Calculated properties

[r2SCAN+rVV10] H-covered 4H-SiC(11-20) (bare starting surface, 7.5 H nm⁻²), surface unit cell of 1.07 nm² (remark: from a provisional projection): H-C ICOHP (avg.), added H attached to 1 C = -7.99 eV, mean hydrogen–carbon bond order (ICOBI) for added hydrogen bound to 1 C = 0.90
[r2SCAN+rVV10] initially bare diamond(100), with symmetric dimers (2×1), after adsorbing 11.9 HF per nm², surface unit cell of 1.01 nm² (remark: from a provisional projection; r2SCAN+rVV10's magnetism here may be an artefact): H-C ICOHP (avg.), added H attached to 1 C = -8.57 eV, mean hydrogen–carbon bond order (ICOBI) for added hydrogen bound to 1 C = 0.90